First-principles data

YInH6O6 (P-6, No. 174) by AM05 (remark: doubtful: it includes the strain energy of another functional's geometry) → alloy formation enthalpy from the P63/m parent compounds YH3O3 and InH3O3 23.57 meV/atom